Simulation summary

Ag$_4$GeSb$_3$ (Pm-3m, no. 221)
functional: vdW-DF-C09
density of states within about 0.4 eV of the Fermi energy: 0.492 states/eV per atom

Au$_2$CuIn$_2$Sn (R3m, no. 160)
functional: DFT-r2SCAN
density of states within about 0.4 eV of the Fermi energy: 0.344 states/eV per atom